Ca1 Ge1 Te2 (R-3m) by WC -> direction-averaged hole mass mh (harmonic mean) 0.911 m_e